Calculated properties

With HSE06 hybrid DFT, we obtain for interstitial In in monoclinic HfO2 [P21/c] (in the lowest form on its migration path) (remark: a rival form or path lies close; not checked against measurements) a lowest principal value of the elastic dipole tensor for q = +1, EF = E_VBM (positive = expansive) of 11.9 eV, an elastic dipole P_mid (intermediate eigenvalue, positive for outward expansion of the crystal), charge +1, EF = VBM of 22.9 eV and a P_max(q = +1, EF = E_VBM), largest eigenvalue of the elastic dipole tensor (positive = expansion) of 29.8 eV.
With HSE06 hybrid DFT, we obtain for nitrogen in an interstitial position (Nᵢ) in 4H-silicon carbide [P6₃mc] (at the global minimum of its migration energy profile) (remark: a rival form or path lies close; the supercell may bias an open shell's anisotropy; not checked against measurements) a minimum principal component of the elastic dipole tensor for q = 0 (positive = expansive) of 8.7 eV, a P2 (q = 0), elastic dipole tensor eigenvalue with P1 ≤ P2 ≤ P3 (positive for expansion) of 8.9 eV and a highest principal component of the elastic dipole tensor, P_max (charge state 0, positive for expansion of the host) of 31.5 eV.
With r2SCAN meta-GGA, we obtain for Be on Ga's site next to a vacancy of Ga in wurtzite GaN [P63mc] (in the lowest form on its migration path) (remark: the pair may not be bound; a rival form or path lies close; not checked against measurements) a lowest principal value of the elastic dipole tensor for q = -4, EF = E_VBM (positive = expansive) of -5.0 eV, an elastic dipole P_mid (intermediate eigenvalue, positive for outward expansion of the crystal), charge -4, EF = VBM of -4.5 eV and a P_max(q = -4, EF = E_VBM), largest eigenvalue of the elastic dipole tensor (positive = expansion) of 4.7 eV.
Calculations on Al on N's site in wurtzite AlN [P63mc] (in its lowest form at each charge) with DD-r2SCAN (remark: not checked against measurements) yield a lowest principal value of the elastic dipole tensor for q = -1, EF = E_VBM (positive = expansive) of 25.3 eV, an elastic dipole P_mid (intermediate eigenvalue, positive for outward expansion of the crystal), charge -1, EF = VBM of 29.3 eV and a P_max(q = -1, EF = E_VBM), largest eigenvalue of the elastic dipole tensor (positive = expansion) of 37.2 eV.